| formula | space group | case | method | remark | result |
|---|---|---|---|---|---|
| 4H-carborundum | - | silicon-site tantalum, 4H polytype, charge -1, spin 1, on the quasi-cubic site of Si, about C3v symmetry, nucleus: C with 4 Si at 1.88 Å, 4.22 Å from the atom with the most spin, mean of 6 alike | HSE06 hybrid DFT | - | isotropic ¹³C hyperfine coupling a 7.36 MHz; axial ¹³C hyperfine coupling b (A∥ = a + 2b) 0.47 MHz; net spin on the atom (in its Voronoi cell) 0.011 electrons; net s spin on the atom (in its PAW sphere) 0.002 electrons; net p spin on the atom (in its PAW sphere) 0.004 electrons |
| C | Fd-3m | Mg on C's site next to O on C's site, charge 0, spin 1, about Cs symmetry, nucleus: C with 3 C at 1.49 to 1.50 Å and 1 Mg at 2.01 Å, 4.31 Å from the atom with the most spin | DD-PBE0 on HSE06 geometries | the ground state is unsure | isotropic ¹³C hyperfine coupling a 50.4 MHz; axial ¹³C hyperfine coupling b (A∥ = a + 2b) 24.3 MHz; net spin on the atom (in its Voronoi cell) 0.413 electrons |